Computed values

With RPBE, we obtain for TiAs in P63/mmc (remark: doubtful: it includes the strain energy of another functional's geometry) a ΔH$_f$ of -0.87 eV atom⁻¹. Calculations on YAlN2 in P-6m2 with LDA yield a ΔH$_f$ of -1.39 eV atom⁻¹. Calculations on ordered BaFe$_2$S$_{1.5}$Se$_{1.5}$ in Amm2 with r²SCAN (remark: doubtful: it includes the strain energy of another functional's geometry) yield a ΔH$_f$ of -0.84 eV atom⁻¹. Calculations on an ultrathin sheet of S4 Ta1 W1 with PBE yield a ΔH$_f$ of -0.99 eV atom⁻¹. With SevenNet-0 (machine-learned potential), we obtain for Cu4 Na2 S3 in C2/m a ΔH$_f$ of -0.52 eV atom⁻¹. With rev-vdW-DF2, we obtain for Ag1 Zr1 in Pm$\bar{3}$m (remark: doubtful: it includes the strain energy of another functional's geometry) a ΔH$_f$ of 0.00 eV atom⁻¹. Calculations on In1 Nb1 S4 in R$\bar{3}$m with PBEsol yield a ΔH$_f$ of -0.57 eV atom⁻¹. Calculations on Co1 Si1 in Fm$\bar{3}$m with r²SCAN yield a ΔH$_f$ of 0.32 eV atom⁻¹. When Co1 Si1 (P213) is measured, the formation enthalpy is -100.4 kJ/mol (298 K). With r²SCAN+rVV10, we obtain for ordered Ba$_{0.8}$Sr$_{0.2}$ZrO$_3$ in Cmmm a ΔH$_f$ of -3.66 eV atom⁻¹. Calculations on CdZn3O4 in Imm2 with SevenNet-0 (machine-learned potential) yield a ΔH$_f$ of -1.26 eV atom⁻¹. With PET-OMat-S (machine-learned potential), we obtain for Cl1 Cr2 N1 in P3m1 a ΔH$_f$ of -0.40 eV atom⁻¹. With r²SCAN, we obtain for ordered Hf$_{0.25}$Zr$_{0.25}$Ti$_{0.5}$O$_2$ in C222 (remark: doubtful: it includes the strain energy of another functional's geometry) a ΔH$_f$ of -3.57 eV atom⁻¹. With LAK, we obtain for C2 Pb1 Si1 in R3m a ΔH$_f$ of 0.88 eV atom⁻¹. Calculations on Ca2SnTiO6 in Pmm2 with PBE yield a ΔH$_f$ of -2.58 eV atom⁻¹. With PBEsol, we obtain for ordered K$_{0.5}$Na$_{0.5}$MgAs in P4mm a ΔH$_f$ of -0.64 eV atom⁻¹. With r²SCAN, we obtain for Cd2 Cr1 Mn1 Pt2 in Pm (remark: doubtful: it includes the strain energy of another functional's geometry) a ΔH$_f$ of -0.17 eV atom⁻¹. Calculations on In2 O3 in Pnma with rSCAN (remark: doubtful: it includes the strain energy of another functional's geometry) yield a ΔH$_f$ of -1.66 eV atom⁻¹. Experiment gives In2 O3 (Ia-3) a formation enthalpy of -222.47 kcal/mol (298 K). With PBE+D3(BJ), we obtain for ordered InP$_{0.75}$As$_{0.25}$ in Cm (remark: doubtful: it includes the strain energy of another functional's geometry) a ΔH$_f$ of -0.18 eV atom⁻¹. With SevenNet-0 (machine-learned potential), we obtain for FePdB2 in Amm2 (remark: doubtful: it relaxed to a cell whose proportions differ from the given one's by over 8%) a ΔH$_f$ of -0.14 eV atom⁻¹. Calculations on Al8Te2Se3S3 in P3m1 with PBE (remark: doubtful: it includes the strain energy of another functional's geometry) yield a ΔH$_f$ of -0.63 eV atom⁻¹. With PBEsol, we obtain for ErZrC2 in R-3m a ΔH$_f$ of -0.42 eV atom⁻¹. Calculations on ordered Ba$_{0.5}$Ca$_{0.5}$F$_2$ in R$\bar{3}$m with PBEsol yield a ΔH$_f$ of -3.87 eV atom⁻¹. With PET-OMat-S (machine-learned potential), we obtain for Ba1 Ce1 Cl3 N1 in Ima2 a ΔH$_f$ of -2.16 eV atom⁻¹. With PBEsol, we obtain for Al7 Co4 Cu1 Rh2 in Amm2 a ΔH$_f$ of -0.66 eV atom⁻¹.